First-principles data

crystal & symmetry & case & theory & result \\
\hline
TaNbAsP & Imm2 & (010) surface, 5.1 Å film & PBEsol & average nearest-neighbor distance 2.497 Å; film thickness measured between the outermost atomic centers 3.384 Å; closest atom–atom distance 2.444 Å \\
Co3Ga(0001) surface & P63/mmc & 4.0 Å film & r2SCAN & E_vac − E_F 4.74 eV \\
S-MgCuAl2 & - & - & PBEsol & electronic DOS in a window of about ±0.4 eV centered on the Fermi energy 0.272 states/eV per atom \\
SnSi2CGe2(100) surface & Imm2 & 7.7 Å film & PBE & average nearest-neighbor distance 2.098 Å; film thickness measured between the outermost atomic centers 6.569 Å; closest atom–atom distance 1.786 Å \\
SrSnP(100) surface & P4/nmm & 6.5 Å film & revPBE & electronic DOS in a window of about ±0.2 eV centered on the Fermi energy 0.237 states/eV per atom \\
Ir3Al & Pm-3m & neutral Al vacancy, 32-atom cell, Ir-rich & PET-MAD-S 1.6 (machine-learned potential) & energy of formation 2.65 eV \\
In3NPAs & P3m1 & - & r2SCAN & formation energy -0.10 eV atom⁻¹ \\
Fe2Ni(110) surface & I4/mmm & 7.0 Å film & PET-OMat-S (machine-learned potential) & surface energy per unit area 2.48 J m⁻² \\
CaZrS3(010) surface & Pnma & 5.5 Å film & r²SCAN+D3(BJ) & calculated minimum direct energy gap 2.074 eV \\
Ti2NbN3(001) surface & Immm & 4.5 Å film & PBE & electronic DOS in a window of about ±0.2 eV centered on the Fermi energy 0.573 states/eV per atom \\
TiVWN3 & Amm2 & - & PET-MAD-S 1.6 (machine-learned potential) & V/N 9.4 Å³ per atom \\
IrCuAl4 & I422 & neutral oxygen at an interstitial site, 24-atom cell, from the pure elements & r2SCAN & energy of formation -4.39 eV \\
Si2GeSn & P3m1 & indium replacing silicon (next to 1 Ge and 3 Sn), 12.5% In & r2SCAN & unit-cell edge length a 4.077 Å; unit-cell parameter c 6.908 Å; average distance from the impurity site to the 4 nearest atoms 2.669 Å; per-atom volume change ΔV/V_0 2.822 % \\
B1 YBi(110) surface & - & 11.0 Å film & PET-OMat-S (machine-learned potential) & surface energy per unit area 0.91 J m⁻² \\
GeIn2Te4 & R3m & bromine replacing tellurium (next to 3 Ge and 3 In), 25% Br & r2SCAN & electronic DOS in a window of about ±0.4 eV centered on the Fermi energy 0.306 states/eV per atom \\
HgMg2SeTe2 & Imm2 & (100) surface, 6.7 Å film & PBEsol & electron affinity χ 3.84 eV \\